Compound, Symmetry, Method, Result
Mo2CrSi, P42/mmc, DFT (r2SCAN), magnitude of C_Q(Cr) 6.61 MHz; highest-frequency Cr NQR line 3.30 MHz; Si-site V_zz 1.82 ×10²¹ V/m²; (V_xx − V_yy)/V_zz at the Si site 0.44
tetragonal MoPd₂Zn, No. 123, DFT (r2SCAN), magnitude of C_Q(Pd) 51.0 MHz; highest-frequency Pd NQR line 15.3 MHz; Zn-site V_zz -0.60 ×10²¹ V/m²; (V_xx − V_yy)/V_zz at the Zn site 0.00; magnitude of C_Q(Zn) 1.77 MHz; highest-frequency Zn NQR line 0.531 MHz